Computed values

Calculations on rhombohedral ordered Mg0.25Hg0.75Te in R3m, #160 with r²SCAN0 yield a calculated smallest direct gap of 1.136 eV.